Calculations on a (110) film of Ta3MnRu2 (about 9 Å thick, with V for the outermost Mn) with DFT (PBEsol) yield a magnetic moment of 0.1 μB per atom.

Calculations on the (100) surface of Sr2Cu (space group I4/mmm) (9.5 Å film) with DFT (PBEsol) yield a work function of 3.0 eV.

Calculations on neutral antisite In on the Ga sublattice (site 1 of 2) in ordered In0.25Ga0.5Al0.25P (space group I-4, tetragonal) (calculated in a cell of 40 atoms) with DFT (PBEsol) yield a calculated widest gap near the Fermi level of 1.518 eV and a calculated gap between filled and empty levels of 1.518 eV.

Calculations on a (100) film of CaRuP (about 12 Å thick (on the ordered crystal's own axes), with La for the outermost Ca) with DFT (PBEsol) yield a mean distance to the nearest neighbour of 2.518 Å, a height between the outermost atoms of 10.84 Å and a distance from a replaced site to the nearest atom of the rest of the film of 2.769 Å.

With MVS, we obtain for a Ti-on-W substitution (site 2 of 2) in ordered W0.5Mo0.5S1.5Se0.5 (space group P-6m2, hexagonal) (1/6 substitution) (remark: doubtful: the moment doesn't fit the electron count, so bands are partly filled on this k-mesh) a net spin moment of the cell of 0.728 μB and a largest spin moment on one atom of 0.159 μB.

Calculations on the (1 0 0) surface of Ga2Pd2Ba3 (space group Immm, orthorhombic) (slab thickness = 8.7 Å) with DFT (r2SCAN) yield a surface energy of 0.6 J/m².

Calculations on a slab cut parallel to the (100) plane of BiMgCa (film thickness ~9 Å, plane indexed on the ordered lattice, Ba replacing the outermost Ca atoms) with DFT (r2SCAN) yield a calculated band gap of 0.0 eV.

Calculations on a neutral Ga vacancy (next to 3 As, 2 Ga and 1 Sb) in Ga2AsSb (space group P21) (32-atom cell, from the pure elements) with DFT (r2SCAN) yield a formation energy of 0.2 eV.